Computed values

Within AMSET without the carriers' screening of phonons (r2SCAN's bands fitted to HSE06's, with spin-orbit coupling), ScGe3Te6 (P-1, #2) (temperature: 600, bands: hse06, carriers: holes, doping: 19) is found to have a relative contribution of polar optical phonons to hole scattering in the pure crystal at 600 K of 62 %, a hole POP scattering rate at 600 K (undoped crystal) of 99.6 per ps and a Seebeck coefficient calculated with AMSET at 600 K and a hole concentration of 10¹⁹ cm⁻³ of 439 μV K⁻¹.

Within AMSET without the carriers' screening of phonons (r2SCAN's bands fitted to HSE06's, with spin-orbit coupling), AlGa3Se4 (P63mc, #186) is found to have a relative contribution of polar optical phonons to hole scattering in the pure crystal at 600 K of 81 %, an AMSET p-type PF_best/PF_worst at 600 K and the optimal doping for the best axis of 3.8, an AMSET best-axis power factor S²σ at optimal hole doping at 600 K of 14.3 μW/(cm K²), a σ (p = 10¹⁹ cm⁻³, 600 K, AMSET) of 34 S/cm and a μ_p from AMSET at 600 K and 10¹⁹ holes/cm³ of 21 cm²/Vs.

Within AMSET without the carriers' screening of phonons (r2SCAN's bands fitted to HSE06's, with spin-orbit coupling), GaAlSb2 (R3m) is found to have a relative contribution of polar optical phonons to hole scattering in the pure crystal at 600 K of 78 %, an AMSET p-type PF_best/PF_worst at 600 K and the optimal doping for the best axis of 1.0, an AMSET best-axis power factor S²σ at optimal hole doping at 600 K of 43.3 μW/(cm K²), a σ (p = 10¹⁹ cm⁻³, 600 K, AMSET) of 254 S/cm and a μ_p from AMSET at 600 K and 10¹⁹ holes/cm³ of 158 cm²/Vs.

Bi4Te3S3 (R3m, #160) was studied in AMSET without the carriers' screening of phonons (r2SCAN's bands fitted to HSE06's, with spin-orbit coupling), where its relative contribution of polar optical phonons to hole scattering in the pure crystal at 600 K equals 93 %, its AMSET p-type PF_best/PF_worst at 600 K and the optimal doping for the best axis equals 82.3, its AMSET best-axis power factor S²σ at optimal hole doping at 600 K equals 3.1 μW/(cm K²), its σ (p = 10¹⁹ cm⁻³, 600 K, AMSET) equals 50 S/cm and its μ_p from AMSET at 600 K and 10¹⁹ holes/cm³ equals 11 cm²/Vs.

In2Ag2Te3S (C2, #5) was studied in AMSET without the carriers' screening of phonons (r2SCAN's bands fitted to HSE06's, with spin-orbit coupling), where its relative contribution of polar optical phonons to hole scattering in the pure crystal at 600 K equals 92 %, its AMSET p-type PF_best/PF_worst at 600 K and the optimal doping for the best axis equals 1.4, its AMSET best-axis power factor S²σ at optimal hole doping at 600 K equals 14.5 μW/(cm K²), its σ (p = 10¹⁹ cm⁻³, 600 K, AMSET) equals 32 S/cm and its μ_p from AMSET at 600 K and 10¹⁹ holes/cm³ equals 20 cm²/Vs.

Within AMSET without the carriers' screening of phonons (r2SCAN's bands fitted to HSE06's, with spin-orbit coupling), chalcopyrite MgSiAs2 is found to have a relative contribution of polar optical phonons to hole scattering in the pure crystal at 600 K of 92 %, an AMSET p-type PF_best/PF_worst at 600 K and the optimal doping for the best axis of 1.2, an AMSET best-axis power factor S²σ at optimal hole doping at 600 K of 19.9 μW/(cm K²), a σ (p = 10¹⁹ cm⁻³, 600 K, AMSET) of 60 S/cm and a μ_p from AMSET at 600 K and 10¹⁹ holes/cm³ of 37 cm²/Vs.

tetradymite (Bi2Te2S) (temperature: 600, bands: hse06, carriers: holes, doping: 19) was studied in AMSET without the carriers' screening of phonons (r2SCAN's bands fitted to HSE06's, with spin-orbit coupling), where its relative contribution of polar optical phonons to hole scattering in the pure crystal at 600 K equals 90 %, its hole POP scattering rate at 600 K (undoped crystal) equals 126.1 per ps, its σ (p = 10¹⁹ cm⁻³, 600 K, AMSET) equals 57 S/cm and its Seebeck coefficient calculated with AMSET at 600 K and a hole concentration of 10¹⁹ cm⁻³ equals 224 μV K⁻¹.

SiAsS (P-1, #2) was studied in AMSET without the carriers' screening of phonons (r2SCAN's bands fitted to HSE06's, with spin-orbit coupling), where its relative contribution of polar optical phonons to hole scattering in the pure crystal at 600 K equals 71 %, its AMSET p-type PF_best/PF_worst at 600 K and the optimal doping for the best axis equals 2.9, its AMSET best-axis power factor S²σ at optimal hole doping at 600 K equals 14.6 μW/(cm K²), its σ (p = 10¹⁹ cm⁻³, 600 K, AMSET) equals 17 S/cm and its μ_p from AMSET at 600 K and 10¹⁹ holes/cm³ equals 11 cm²/Vs.

kesterite ZnCu2GeS4 (I-4, #82) was studied in AMSET without the carriers' screening of phonons (r2SCAN's bands fitted to HSE06's, with spin-orbit coupling), where its relative contribution of polar optical phonons to hole scattering in the pure crystal at 600 K equals 93 %, its AMSET p-type PF_best/PF_worst at 600 K and the optimal doping for the best axis equals 1.0, its AMSET best-axis power factor S²σ at optimal hole doping at 600 K equals 31.3 μW/(cm K²), its σ (p = 10¹⁹ cm⁻³, 600 K, AMSET) equals 27 S/cm and its μ_p from AMSET at 600 K and 10¹⁹ holes/cm³ equals 17 cm²/Vs.

Within AMSET without the carriers' screening of phonons (r2SCAN's bands fitted to HSE06's, with spin-orbit coupling), SnPtTh (F-43m, #216) is found to have a relative contribution of polar optical phonons to hole scattering in the pure crystal at 600 K of 83 %, an AMSET p-type PF_best/PF_worst at 600 K and the optimal doping for the best axis of 1.0, an AMSET best-axis power factor S²σ at optimal hole doping at 600 K of 175.6 μW/(cm K²), a σ (p = 10¹⁹ cm⁻³, 600 K, AMSET) of 206 S/cm and a μ_p from AMSET at 600 K and 10¹⁹ holes/cm³ of 129 cm²/Vs.

SnAlAgSe4 (I-4, #82) was studied in AMSET without the carriers' screening of phonons (r2SCAN's bands fitted to HSE06's, with spin-orbit coupling), where its relative contribution of polar optical phonons to hole scattering in the pure crystal at 600 K equals 91 %, its AMSET p-type PF_best/PF_worst at 600 K and the optimal doping for the best axis equals 1.0, its AMSET best-axis power factor S²σ at optimal hole doping at 600 K equals 7.6 μW/(cm K²), its σ (p = 10¹⁹ cm⁻³, 600 K, AMSET) equals 6 S/cm and its μ_p from AMSET at 600 K and 10¹⁹ holes/cm³ equals 4 cm²/Vs.

SbSe2 (Cmc21, #36) was studied in AMSET without the carriers' screening of phonons (r2SCAN's bands fitted to HSE06's, with spin-orbit coupling), where its relative contribution of polar optical phonons to hole scattering in the pure crystal at 600 K equals 94 %, its AMSET p-type PF_best/PF_worst at 600 K and the optimal doping for the best axis equals 2.2, its AMSET best-axis power factor S²σ at optimal hole doping at 600 K equals 14.8 μW/(cm K²), its σ (p = 10¹⁹ cm⁻³, 600 K, AMSET) equals 29 S/cm and its μ_p from AMSET at 600 K and 10¹⁹ holes/cm³ equals 18 cm²/Vs.

In2Cu2SiS6 (Cc, #9) was studied in AMSET without the carriers' screening of phonons (r2SCAN's bands fitted to HSE06's, with spin-orbit coupling), where its relative contribution of polar optical phonons to hole scattering in the pure crystal at 600 K equals 97 %, its AMSET p-type PF_best/PF_worst at 600 K and the optimal doping for the best axis equals 2.8, its AMSET best-axis power factor S²σ at optimal hole doping at 600 K equals 8.4 μW/(cm K²), its σ (p = 10¹⁹ cm⁻³, 600 K, AMSET) equals 3 S/cm and its μ_p from AMSET at 600 K and 10¹⁹ holes/cm³ equals 2 cm²/Vs.

Hf2N2S (Immm) was studied in AMSET without the carriers' screening of phonons (r2SCAN's bands fitted to HSE06's, with spin-orbit coupling), where its relative contribution of polar optical phonons to hole scattering in the pure crystal at 600 K equals 99 %, its AMSET p-type PF_best/PF_worst at 600 K and the optimal doping for the best axis equals 167.2, its AMSET best-axis power factor S²σ at optimal hole doping at 600 K equals 9.1 μW/(cm K²), its σ (p = 10¹⁹ cm⁻³, 600 K, AMSET) equals 27 S/cm and its μ_p from AMSET at 600 K and 10¹⁹ holes/cm³ equals 17 cm²/Vs.

Sn2SiS6 (C2/c, #15) was studied in AMSET without the carriers' screening of phonons (r2SCAN's bands fitted to HSE06's, with spin-orbit coupling), where its relative contribution of polar optical phonons to hole scattering in the pure crystal at 600 K equals 96 %, its AMSET p-type PF_best/PF_worst at 600 K and the optimal doping for the best axis equals 5.9, its AMSET best-axis power factor S²σ at optimal hole doping at 600 K equals 3.0 μW/(cm K²), its σ (p = 10¹⁹ cm⁻³, 600 K, AMSET) equals 2 S/cm and its μ_p from AMSET at 600 K and 10¹⁹ holes/cm³ equals 1 cm²/Vs.

Within AMSET without the carriers' screening of phonons (r2SCAN's bands fitted to HSE06's, with spin-orbit coupling), SnPb4TeS4 (R3m, #160) is found to have a relative contribution of polar optical phonons to hole scattering in the pure crystal at 600 K of 98 %, an AMSET p-type PF_best/PF_worst at 600 K and the optimal doping for the best axis of 1.4, an AMSET best-axis power factor S²σ at optimal hole doping at 600 K of 11.5 μW/(cm K²), a σ (p = 10¹⁹ cm⁻³, 600 K, AMSET) of 293 S/cm and a μ_p from AMSET at 600 K and 10¹⁹ holes/cm³ of 173 cm²/Vs.

Within AMSET without the carriers' screening of phonons (r2SCAN's bands fitted to HSE06's, with spin-orbit coupling), SnHgK2Se4 (I-42m, #121) is found to have a relative contribution of polar optical phonons to hole scattering in the pure crystal at 600 K of 98 %, an AMSET p-type PF_best/PF_worst at 600 K and the optimal doping for the best axis of 1.3, an AMSET best-axis power factor S²σ at optimal hole doping at 600 K of 3.8 μW/(cm K²), a σ (p = 10¹⁹ cm⁻³, 600 K, AMSET) of 3 S/cm and a μ_p from AMSET at 600 K and 10¹⁹ holes/cm³ of 2 cm²/Vs.

Within AMSET without the carriers' screening of phonons (r2SCAN's bands fitted to HSE06's, with spin-orbit coupling), In2Bi4S9 (P-3c1, #165) is found to have a relative contribution of polar optical phonons to hole scattering in the pure crystal at 600 K of 99 %, an AMSET p-type PF_best/PF_worst at 600 K and the optimal doping for the best axis of 1.2, an AMSET best-axis power factor S²σ at optimal hole doping at 600 K of 3.5 μW/(cm K²), a σ (p = 10¹⁹ cm⁻³, 600 K, AMSET) of 18 S/cm and a μ_p from AMSET at 600 K and 10¹⁹ holes/cm³ of 11 cm²/Vs.

chalcopyrite CuGaTe2 (I-42d) (temperature: 600, bands: hse06, carriers: holes, doping: 19) was studied in AMSET without the carriers' screening of phonons (r2SCAN's bands fitted to HSE06's, without spin-orbit coupling), where its relative contribution of polar optical phonons to hole scattering in the pure crystal at 600 K equals 85 %, its hole POP scattering rate at 600 K (undoped crystal) equals 39.7 per ps, its σ (p = 10¹⁹ cm⁻³, 600 K, AMSET) equals 90 S/cm and its Seebeck coefficient calculated with AMSET at 600 K and a hole concentration of 10¹⁹ cm⁻³ equals 438 μV K⁻¹.

Ga2Sr3As4 (C2/c, #15) was studied in AMSET without the carriers' screening of phonons (r2SCAN's bands fitted to HSE06's, with spin-orbit coupling), where its relative contribution of polar optical phonons to hole scattering in the pure crystal at 600 K equals 99 %, its AMSET p-type PF_best/PF_worst at 600 K and the optimal doping for the best axis equals 2.4, its AMSET best-axis power factor S²σ at optimal hole doping at 600 K equals 6.4 μW/(cm K²), its σ (p = 10¹⁹ cm⁻³, 600 K, AMSET) equals 45 S/cm and its μ_p from AMSET at 600 K and 10¹⁹ holes/cm³ equals 28 cm²/Vs.

Bi4Ga2S9 (P-3c1) was studied in AMSET without the carriers' screening of phonons (r2SCAN's bands fitted to HSE06's, with spin-orbit coupling), where its relative contribution of polar optical phonons to hole scattering in the pure crystal at 600 K equals 99 %, its AMSET p-type PF_best/PF_worst at 600 K and the optimal doping for the best axis equals 1.8, its AMSET best-axis power factor S²σ at optimal hole doping at 600 K equals 4.1 μW/(cm K²), its σ (p = 10¹⁹ cm⁻³, 600 K, AMSET) equals 18 S/cm and its μ_p from AMSET at 600 K and 10¹⁹ holes/cm³ equals 11 cm²/Vs.

ZnLaPO (P4/nmm, #129) was studied in AMSET without the carriers' screening of phonons (r2SCAN's bands fitted to HSE06's, with spin-orbit coupling), where its relative contribution of polar optical phonons to hole scattering in the pure crystal at 600 K equals 97 %, its AMSET p-type PF_best/PF_worst at 600 K and the optimal doping for the best axis equals 15.3, its AMSET best-axis power factor S²σ at optimal hole doping at 600 K equals 17.1 μW/(cm K²), its σ (p = 10¹⁹ cm⁻³, 600 K, AMSET) equals 18 S/cm and its μ_p from AMSET at 600 K and 10¹⁹ holes/cm³ equals 11 cm²/Vs.

AlGa7As8 (F-43m, #216) was studied in AMSET without the carriers' screening of phonons (r2SCAN's bands fitted to HSE06's, with spin-orbit coupling), where its relative contribution of polar optical phonons to hole scattering in the pure crystal at 600 K equals 88 %, its AMSET p-type PF_best/PF_worst at 600 K and the optimal doping for the best axis equals 1.0, its AMSET best-axis power factor S²σ at optimal hole doping at 600 K equals 38.8 μW/(cm K²), its σ (p = 10¹⁹ cm⁻³, 600 K, AMSET) equals 122 S/cm and its μ_p from AMSET at 600 K and 10¹⁹ holes/cm³ equals 76 cm²/Vs.

Rb2SiS3 (C2/m, #12) was studied in AMSET without the carriers' screening of phonons (r2SCAN's bands fitted to HSE06's, with spin-orbit coupling), where its relative contribution of polar optical phonons to hole scattering in the pure crystal at 600 K equals 97 %, its AMSET p-type PF_best/PF_worst at 600 K and the optimal doping for the best axis equals 3.4, its AMSET best-axis power factor S²σ at optimal hole doping at 600 K equals 0.5 μW/(cm K²), its σ (p = 10¹⁹ cm⁻³, 600 K, AMSET) equals 0.00 S/cm and its μ_p from AMSET at 600 K and 10¹⁹ holes/cm³ equals 0.0 cm²/Vs.